DFT results

crystal, space group, theory, result
NbZn2Ag, P4/mmm, PET-OMAD-S (machine-learned potential), G_Hill 53.19 GPa; polycrystalline Young's modulus (Hill) 140.4 GPa; second-order elastic constant C11 197.2 GPa; second-order elastic constant C12 101.7 GPa; second-order elastic constant C13 99.96 GPa; second-order elastic constant C33 175.1 GPa
CaP₄, P2₁/c, PET-MAD-S 1.6 (machine-learned potential), G_Hill 26.40 GPa; polycrystalline Young's modulus (Hill) 67.30 GPa; VRH Poisson's ratio 0.275; aggregate compressional wave velocity V_P 6.013 km/s; v_t (polycrystal) 3.351 km/s; elastic Debye temperature θ_D 389.7 K